crystal & system & method & remark & result \\
\hline
amorphous gallium zinc oxide with an atomic Ga:Zn ratio of 2:1 & Ga atom (bonded to 4 O; 2.68 Å from the defect) at interstitial H (charge +1; as a hydroxyl; nearest metals Ga at 2.4 Å, Zn at 2.5 Å, Zn at 2.6 Å, Ga at 2.7 Å and Ga at 3.0 Å) & HSE06 on r²SCAN geometries & such values missed their lab check; a learned potential made the glass; includes a lasting rearrangement of the glass & quadrupole coupling C_Q of ⁷¹Ga 19.9 MHz \\
amorphous indium gallium oxide with an atomic In:Ga ratio of 1:5 & O atom (bonded to 1 In and 2 Ga at 1.82 to 2.16 Å), undefected host, quenched structure no. 7 & DFT-r2SCAN & such values missed their lab check; a learned potential made the glass & quadrupole coupling C_Q of ¹⁷O 5.74 MHz; field-gradient asymmetry η 0.28 \\